Simulation summary

| formula | space group | case | theory | density of states within about 0.2 eV of the Fermi level [states/eV per atom] |
|---|---|---|---|---|
| YGe | Pnma | (100) surface, 11.8 Å film | DFT-r2SCAN | 0.625 |
| Sn2Al3RhLa3 | No. 189 | (10-10) face, 12.9 Å film | rev-vdW-DF2 | 0.585 |
| SnIn4Te5 | No. 139 | - | DFT-r2SCAN | 0.482 |
| YCoGe2 | Cmcm | (001) surface, 8.2 Å film | DFT-HSE06 | 0.394 |
| GaCuLaCa | No. 216 | (110) face, 7.7 Å film | DFT-r2SCAN | 0.671 |
| SrPd2GaSi | P4/nmm | (100) surface, 4.3 Å film | DFT-r2SCAN | 0.374 |
| CuNi3Ca2Si2 | No. 156 | (11-20) face, 9.9 Å film | DFT-r2SCAN | 0.560 |
| InAg4Au | No. 65 | - | DFT-r2SCAN | 0.279 |
| Ga4CuPt | No. 123 | (101) face, 6.7 Å film | DFT-HSE06 | 0.225 |
| Ta2Ni3Zn | P63/mmc | (10-10) surface, 4.2 Å film | DFT-r2SCAN | 0.935 |
| Sn2AuLi2 | No. 141 | - | DFT-PBEsol | 0.271 |
| AuBa2Se | No. 63 | (001) face, 11.8 Å film | HISS | 0.545 |